Computed values

| compound | case | theory | remark | result |
|---|---|---|---|---|
| a-SrTiO3 | reaction Ti-O + H2O → Ti-OH + H-O of one molecule with one Ti-O bond, one typical scissile bond of 1.78 Å, first coordination shell of the attacked Ti: 4 O, of the leaving O: 1 Ti, 3 Sr at 99°, 108° and 133° from the bond | r²SCAN+rVV10 | a learned potential made the glass | calculated supercell bandgap at the Γ point prior to insertion of the molecule 3.28 eV; calculated E_g(Γ) of the cell in the reactant complex 3.28 eV |
| a-In–Ga–Zn–O with cation ratio In:Ga:Zn = 4:1:1 | Zn atom (bonded to 4 O; 2.18 Å from the defect) at interstitial H (charge +1; as a hydroxyl; nearest metals Zn at 2.2 Å, Zn at 2.3 Å, In at 2.7 Å, In at 2.7 Å and In at 2.8 Å) | HSE06 on r²SCAN geometries | such values missed their lab check; a learned potential made the glass; includes a lasting rearrangement of the glass | C_Q(⁶⁷Zn) 18.6 MHz |